First-principles data

InGa4Bi (P6/mmm), (11-20) surface, 7.1 Å film | vdW-DF3-opt2 (remark: doubtful: it includes the strain energy of another functional's geometry) | surface energy σ: 0.5 J/m^2
Au3Ag2(110) surface (No. 139), 6.1 Å thick | r²SCAN | surface energy σ: 1.1 J/m^2
TaRu3Al2(110) surface (No. 123), 8.7 Å thick | HSE (remark: doubtful: it includes the strain energy of another functional's geometry) | surface energy σ: 2.8 J/m^2
FeSb2O6(100) surface (No. 136), 4.7 Å thick | PET-OMat-S (machine-learned potential) | surface energy σ: 1.1 J/m^2
YLuO3(0001) surface (No. 148), 9.9 Å thick | MACE-MPA-0 (machine-learned potential) | surface energy σ: 1.4 J/m^2
V2Mo13(001) surface (No. 2), 12.7 Å thick | r²SCAN | surface energy σ: 3.5 J/m^2
ScZr4Co5(110) surface (No. 123), 8.9 Å thick | r²SCAN | surface energy σ: 2.0 J/m^2
CsKPdH2(110) surface (No. 107), 12.0 Å thick | r²SCAN | surface energy σ: 0.2 J/m^2